Formula; Symmetry; Case; Method; Remark; Result
wurtzite gallium nitride; #186; Fe_Ga-Si_Ga, in its lowest form at each charge; HSE06; not checked against measurements; "lowest principal value of the force dipole tensor at defect charge q = +1, Fermi level at the top of the valence band (positive when it dilates the crystal) -7.5 eV; elastic dipole tensor, middle principal component, q = +1, EF at VBM, positive if the defect expands the lattice -4.5 eV; P1 in the +1 charge state for EF = Ev (elastic dipole principal values ordered P1 ≥ P2 ≥ P3, positive for dilatation of the crystal) -3.5 eV"
tetragonal rutile tin dioxide; -; Bi_Sn defect, in its lowest form at each charge; r2SCAN; not checked against measurements; "lowest principal value of the force dipole tensor at defect charge q = -1, Fermi level at the top of the valence band (positive when it dilates the crystal) 14.9 eV; elastic dipole tensor, middle principal component, q = -1, EF at VBM, positive if the defect expands the lattice 22.1 eV; P1 in the -1 charge state for EF = Ev (elastic dipole principal values ordered P1 ≥ P2 ≥ P3, positive for dilatation of the crystal) 24.8 eV"
4H-silicon carbide; -; C_Si-Mg_Si, in its lowest form at each charge; DD-r²SCAN; not checked against measurements; "lowest principal value of the force dipole tensor at defect charge q = -1, Fermi level at the top of the valence band (positive when it dilates the crystal) -6.9 eV; elastic dipole tensor, middle principal component, q = -1, EF at VBM, positive if the defect expands the lattice -2.2 eV; P1 in the -1 charge state for EF = Ev (elastic dipole principal values ordered P1 ≥ P2 ≥ P3, positive for dilatation of the crystal) -0.7 eV"
silicon-I; -; Au_Si-Fᵢ, in its lowest form at each charge; HSE06; the spin is unsure; "P_min (q = 0), lowest principal value of the elastic dipole tensor Pij (P > 0 for expansion) 5.5 eV; second-largest principal component of the elastic dipole tensor for charge state 0 (positive if the defect expands the lattice) 5.6 eV; maximum eigenvalue of the elastic dipole tensor Pij for q = 0 (positive = expansive) 19.1 eV"
cubic yttrium oxide; #206; Mnᵢ defect, in the lowest form on its migration path; r2SCAN; "a rival form or path lies close; the supercell may bias an open shell's anisotropy; not checked against measurements"; "lowest principal value of the force dipole tensor at defect charge q = +2, Fermi level at the top of the valence band (positive when it dilates the crystal) 9.0 eV; elastic dipole tensor, middle principal component, q = +2, EF at VBM, positive if the defect expands the lattice 11.0 eV; P1 in the +2 charge state for EF = Ev (elastic dipole principal values ordered P1 ≥ P2 ≥ P3, positive for dilatation of the crystal) 13.6 eV"
α-alumina; #167; C_Al-Mg_Al, in its lowest form at each charge; r2SCAN; "the supercell may bias an open shell's anisotropy; not checked against measurements"; "lowest principal value of the force dipole tensor at defect charge q = -1, Fermi level at the top of the valence band (positive when it dilates the crystal) 3.0 eV; elastic dipole tensor, middle principal component, q = -1, EF at VBM, positive if the defect expands the lattice 5.4 eV; P1 in the -1 charge state for EF = Ev (elastic dipole principal values ordered P1 ≥ P2 ≥ P3, positive for dilatation of the crystal) 9.1 eV"
monoclinic zirconia; -; N_O-Si_Zr, in its lowest form at each charge; HSE06; not checked against measurements; "lowest principal value of the force dipole tensor at defect charge q = -1, Fermi level at the top of the valence band (positive when it dilates the crystal) -3.3 eV; elastic dipole tensor, middle principal component, q = -1, EF at VBM, positive if the defect expands the lattice 1.9 eV; P1 in the -1 charge state for EF = Ev (elastic dipole principal values ordered P1 ≥ P2 ≥ P3, positive for dilatation of the crystal) 8.0 eV"
hafnon (hafnium silicate); -; Ti_Hf-Hᵢ, in its lowest form at each charge; HSE06; "the supercell may bias an open shell's anisotropy; not checked against measurements"; "P_min (q = 0), lowest principal value of the elastic dipole tensor Pij (P > 0 for expansion) -2.0 eV; second-largest principal component of the elastic dipole tensor for charge state 0 (positive if the defect expands the lattice) 0.0 eV; maximum eigenvalue of the elastic dipole tensor Pij for q = 0 (positive = expansive) 3.5 eV"
hexagonal germanium dioxide; -; N_O-Y_Ge, in its lowest form at each charge; DD-r²SCAN; "the supercell may bias an open shell's anisotropy; not checked against measurements"; "P_min (q = 0), lowest principal value of the elastic dipole tensor Pij (P > 0 for expansion) -0.7 eV; second-largest principal component of the elastic dipole tensor for charge state 0 (positive if the defect expands the lattice) 4.1 eV; maximum eigenvalue of the elastic dipole tensor Pij for q = 0 (positive = expansive) 12.0 eV"
monoclinic gallium oxide; -; Be_Ga-Hᵢ, in its lowest form at each charge; r2SCAN; "the supercell may bias an open shell's anisotropy; not checked against measurements"; "lowest principal value of the force dipole tensor at defect charge q = +1, Fermi level at the top of the valence band (positive when it dilates the crystal) -10.4 eV; elastic dipole tensor, middle principal component, q = +1, EF at VBM, positive if the defect expands the lattice -6.4 eV; P1 in the +1 charge state for EF = Ev (elastic dipole principal values ordered P1 ≥ P2 ≥ P3, positive for dilatation of the crystal) -1.2 eV"
theta-TaN; P-6m2; Co on Ta's site next to a vacancy of Ta, in the lowest form on its migration path; r2SCAN; "a rival form or path lies close; not checked against measurements"; "algebraically smallest eigenvalue of Pij, the elastic dipole tensor (positive if the crystal expands) -32.9 eV; median of the three elastic dipole tensor eigenvalues (positive when the crystal tends to expand) -8.6 eV; largest principal value of the elastic dipole tensor (positive for lattice expansion) -5.3 eV"
anatase titanium dioxide; #141; Ptᵢ defect, in the lowest form on its migration path; r2SCAN; not checked against measurements; "lowest principal value of the force dipole tensor at defect charge q = +2, Fermi level at the top of the valence band (positive when it dilates the crystal) 12.3 eV; elastic dipole tensor, middle principal component, q = +2, EF at VBM, positive if the defect expands the lattice 14.7 eV; P1 in the +2 charge state for EF = Ev (elastic dipole principal values ordered P1 ≥ P2 ≥ P3, positive for dilatation of the crystal) 14.7 eV"
ordered Hf₀.₅Zr₀.₅O₂; #7; La_Zr-Y_Zr, an ordered alloy, in its lowest form at each charge; r2SCAN; "the pair may not be bound; not checked against measurements"; "lowest principal value of the force dipole tensor at defect charge q = -2, Fermi level at the top of the valence band (positive when it dilates the crystal) 19.8 eV; elastic dipole tensor, middle principal component, q = -2, EF at VBM, positive if the defect expands the lattice 31.9 eV; P1 in the -2 charge state for EF = Ev (elastic dipole principal values ordered P1 ≥ P2 ≥ P3, positive for dilatation of the crystal) 34.7 eV"
wurtzite aluminum nitride; -; Hf_Al-Zr_Al, in its lowest form at each charge; DD-r²SCAN; not checked against measurements; "lowest principal value of the force dipole tensor at defect charge q = -1, Fermi level at the top of the valence band (positive when it dilates the crystal) 7.9 eV; elastic dipole tensor, middle principal component, q = -1, EF at VBM, positive if the defect expands the lattice 35.0 eV; P1 in the -1 charge state for EF = Ev (elastic dipole principal values ordered P1 ≥ P2 ≥ P3, positive for dilatation of the crystal) 38.9 eV"
ferroelectric orthorhombic hafnium oxide; -; La_Hf-N_O, in its lowest form at each charge; DD-r²SCAN; not checked against measurements; "lowest principal value of the force dipole tensor at defect charge q = +2, Fermi level at the top of the valence band (positive when it dilates the crystal) 15.0 eV; elastic dipole tensor, middle principal component, q = +2, EF at VBM, positive if the defect expands the lattice 21.9 eV; P1 in the +2 charge state for EF = Ev (elastic dipole principal values ordered P1 ≥ P2 ≥ P3, positive for dilatation of the crystal) 29.4 eV"
wurtzite ZnO; P63mc; Au on Zn's site, in its lowest form at each charge; r2SCAN; not checked against measurements; "lowest principal value of the force dipole tensor at defect charge q = +1, Fermi level at the top of the valence band (positive when it dilates the crystal) 5.5 eV; elastic dipole tensor, middle principal component, q = +1, EF at VBM, positive if the defect expands the lattice 11.2 eV; P1 in the +1 charge state for EF = Ev (elastic dipole principal values ordered P1 ≥ P2 ≥ P3, positive for dilatation of the crystal) 18.0 eV"
sphalerite zinc selenide; -; In_Zn-v_Se, in its lowest form at each charge; HSE06; not checked against measurements; "lowest principal value of the force dipole tensor at defect charge q = +1, Fermi level at the top of the valence band (positive when it dilates the crystal) 1.2 eV; elastic dipole tensor, middle principal component, q = +1, EF at VBM, positive if the defect expands the lattice 3.6 eV; P1 in the +1 charge state for EF = Ev (elastic dipole principal values ordered P1 ≥ P2 ≥ P3, positive for dilatation of the crystal) 3.6 eV"
C; Fd-3m; B on C's site next to interstitial C, in its lowest form at each charge; HSE06; -; "P_min (q = 0), lowest principal value of the elastic dipole tensor Pij (P > 0 for expansion) 13.9 eV; second-largest principal component of the elastic dipole tensor for charge state 0 (positive if the defect expands the lattice) 21.7 eV; maximum eigenvalue of the elastic dipole tensor Pij for q = 0 (positive = expansive) 63.6 eV"
hexagonal La2O3; P-3m1; F on O's site next to Ge on La's site, in its lowest form at each charge; DD-r²SCAN; not checked against measurements; "lowest principal value of the force dipole tensor at defect charge q = +2, Fermi level at the top of the valence band (positive when it dilates the crystal) -9.2 eV; elastic dipole tensor, middle principal component, q = +2, EF at VBM, positive if the defect expands the lattice -6.4 eV; P1 in the +2 charge state for EF = Ev (elastic dipole principal values ordered P1 ≥ P2 ≥ P3, positive for dilatation of the crystal) 5.4 eV"
gallium antimonide-I; -; Be_Ga-v_Sb, in its lowest form at each charge; r2SCAN; not checked against measurements; "P_min (q = 0), lowest principal value of the elastic dipole tensor Pij (P > 0 for expansion) -16.4 eV; second-largest principal component of the elastic dipole tensor for charge state 0 (positive if the defect expands the lattice) -6.0 eV; maximum eigenvalue of the elastic dipole tensor Pij for q = 0 (positive = expansive) -3.3 eV"
BN; F-43m; O on N's site next to S on N's site, in its lowest form at each charge; DD-r²SCAN; "the pair may not be bound; not checked against measurements"; "lowest principal value of the force dipole tensor at defect charge q = +2, Fermi level at the top of the valence band (positive when it dilates the crystal) 24.1 eV; elastic dipole tensor, middle principal component, q = +2, EF at VBM, positive if the defect expands the lattice 26.5 eV; P1 in the +2 charge state for EF = Ev (elastic dipole principal values ordered P1 ≥ P2 ≥ P3, positive for dilatation of the crystal) 27.0 eV"
cubic scandium oxide; -; In_Sc-v_Sc, in the lowest form on its migration path; r2SCAN; "a rival form or path lies close; not checked against measurements"; "lowest principal value of the force dipole tensor at defect charge q = -3, Fermi level at the top of the valence band (positive when it dilates the crystal) 11.1 eV; elastic dipole tensor, middle principal component, q = -3, EF at VBM, positive if the defect expands the lattice 13.1 eV; P1 in the -3 charge state for EF = Ev (elastic dipole principal values ordered P1 ≥ P2 ≥ P3, positive for dilatation of the crystal) 20.0 eV"
beta-silicon nitride; -; Hf_Si-P_Si, in its lowest form at each charge; r2SCAN; not checked against measurements; "lowest principal value of the force dipole tensor at defect charge q = +1, Fermi level at the top of the valence band (positive when it dilates the crystal) 6.8 eV; elastic dipole tensor, middle principal component, q = +1, EF at VBM, positive if the defect expands the lattice 16.2 eV; P1 in the +1 charge state for EF = Ev (elastic dipole principal values ordered P1 ≥ P2 ≥ P3, positive for dilatation of the crystal) 19.4 eV"
magnesium oxide; #225; Snᵢ defect, in the lowest form on its migration path; HSE06; not checked against measurements; "lowest principal value of the force dipole tensor at defect charge q = +2, Fermi level at the top of the valence band (positive when it dilates the crystal) 37.3 eV; elastic dipole tensor, middle principal component, q = +2, EF at VBM, positive if the defect expands the lattice 37.3 eV; P1 in the +2 charge state for EF = Ev (elastic dipole principal values ordered P1 ≥ P2 ≥ P3, positive for dilatation of the crystal) 46.0 eV"
zinc-blende boron arsenide; -; As_B-Be_B, in its lowest form at each charge; HSE06; not checked against measurements; "lowest principal value of the force dipole tensor at defect charge q = -1, Fermi level at the top of the valence band (positive when it dilates the crystal) 15.0 eV; elastic dipole tensor, middle principal component, q = -1, EF at VBM, positive if the defect expands the lattice 23.2 eV; P1 in the -1 charge state for EF = Ev (elastic dipole principal values ordered P1 ≥ P2 ≥ P3, positive for dilatation of the crystal) 24.2 eV"